DFT results

PBEsol run on cubic perovskite BaMoO3 finished: average DOS within approximately ±0.2 eV of the Fermi level = 0.368 states/eV per atom, VRH shear modulus G = 101.5 GPa, aggregate Young's modulus Y (VRH) = 260.0 GPa, elastic tensor component C11 = 364.3 GPa, elastic tensor component C12 = 114.4 GPa, elastic tensor component C44 = 88.30 GPa [measured: shear modulus = 94 GPa (cubic perovskite)]